[r²SCAN] molybdenum (Im-3m), substitutional Cl dopant (Cl_Mo), 108-atom host supercell: intermediate principal component of the force-dipole tensor = 1.8 eV, largest eigenvalue of the elastic dipole tensor = 1.8 eV